crystal; symmetry; case; functional; remark; result
(0 1 0)-oriented SnSi2Ge3 surface; Imm2; 18.4 Å film, hydrogen-capped; DFT-PBE; -; "distance between the film's outermost nuclei other than H 16.55 Å; shortest distance between two atoms other than H 2.414 Å"
NiCu3; R-3m; (11-20) surface, 7.5 Å film; DFT-r2SCAN; doubtful; work function 4.4 eV
Zr2HfSiO8; Cmmm; Nb(Hf) defect, 1 in 4; DFT-PBE; -; "theoretical widest gap near the Fermi level 1.579 eV; theoretical gap between filled and empty levels 0.723 eV"
Ca6SiGeO2; Imm2; -; PBEsol+D3(BJ); doubtful: it includes the strain energy of another functional's geometry; energy of mixing from Ca3GeO and Ca3SiO in the Imma structure 0.114 meV/atom